tetragonal CoAgPO4 (I-4) / r²SCAN+U / energy separation to the next valence band of the same spin: 0.25 eV
monoclinic WCo2Sr3O9 (C2/m) / r²SCAN+U / computed minimum vertical gap between the valence and conduction bands: 1.50 eV / computed E_gap with SO coupling: 1.10 eV
monoclinic C7H7NO2S (P21/c) / r²SCAN+rVV10 / closest C–H contact distance: 1.08 Å / closest O–N contact distance: 1.24 Å / first-neighbor distance r(C–C): 1.36 Å / closest C–S contact distance: 1.70 Å
tetragonal YbSr4F10 (I4/mmm) / r2SCAN / abs. cross section per particle volume (small sphere in water, 400–700 nm): 1.5 μm²/μm³ / abs. cross section per particle volume (small sphere in water, 700–1350 nm): 1.3 μm²/μm³
tetragonal CuLaAsP (I4/mmm) / r2SCAN / electric field gradient (EFG) V_zz at lanthanum nuclei: 0.87 ×10²¹ V/m² / EFG asymmetry parameter η at the La site: 0.00 / magnitude of C_Q(La): 4.32 MHz / max. NQR freq. (La): 0.926 MHz / electric field gradient (EFG) V_zz at copper nuclei: 0.71 ×10²¹ V/m² / EFG asymmetry parameter η at the Cu site: 0.00
Fe9Al15O32 (C2) / r²SCAN+U / ΔH_f: -2.78 eV/atom
trigonal AmFe2Ra3O9 (P-3m1) / r²SCAN+U / ΔH_f: -2.46 eV/atom
monoclinic C8H8Cl2O6 (P21/c) / r²SCAN+rVV10 / band gap pressure coefficient: -87.0 meV/GPa / computed volumetric deformation potential of the energy gap: 1.35 eV / computed dE_g^dir/d ln V: 1.35 eV / hydrostatic bulk modulus: 15.5 GPa
monoclinic Na6Ge2S7 (C2/c) / r2SCAN / electron effective mass for density of states calculations: 0.46 m_e / conduction band effective density of states N_c at 300 K: 7.9e+18 cm^-3 / splitting between the lowest and second-lowest conduction bands: 0.31 eV / hole eff. mass: 6.1 m_e / effective hole mass for density of states calculations: 8.4 m_e / effective DOS N_v (T = 300 K): 6.2e+20 cm^-3
tetragonal Sr2BaAsN (P4/mmm) / r²SCAN+rVV10 / magnitude of C_Q(Sr): 174 MHz / max. NQR freq. (Sr): 28.9 MHz / electric field gradient (EFG) V_zz at arsenic nuclei: 6.74 ×10²¹ V/m² / EFG asymmetry parameter η at the As site: 0.00 / magnitude of C_Q(As): 50.7 MHz / max. NQR freq. (As): 25.3 MHz
orthorhombic Mn3Cs2S4 (Ibam) / r²SCAN+rVV10 shifted to the HSE06 gap / long-wavelength refractive index: 2.12 / high-frequency relative permittivity: 4.49 / real part of the complex refractive index at 589 nm: 2.20 / birefringence in the long-wavelength limit: 0.094 / birefringence Δn at 589 nm: 0.118 / ν_d: 17
monoclinic Pt6CoW (C2/m) / r2SCAN / W 5d partial density of states at the Fermi level per eV per W atom: 0.71 / Co 3d partial density of states at the Fermi level per eV per Co atom: 0.58 / Pt 5d partial density of states at the Fermi level per eV per Pt atom: 0.50
hexagonal Ga2MnZr6 (P-62m) / r2SCAN / average Mn spin magnetic moment within the atomic sphere: 2.42 Bohr magnetons
monoclinic HgPbBaO2Br2 (Cm) / HSE06 / computed band gap: 3.86 eV
orthorhombic CoCu2LaRa2O7 (Pmmm) / r²SCAN+U shifted to the HSE06 gap / computed excess of the optical onset over the energy gap: 0.56 eV / direct absorption edge (α = 10 μm⁻¹): 2.36 eV / linear absorption coefficient (direct transitions, 589 nm): 0.25 per μm / ideal solar cell efficiency for a 0.5 μm thick absorber with direct absorption only: 14.8 %
Na3LiCoTeO6 (C2) / HSE06 / computed band gap: 3.43 eV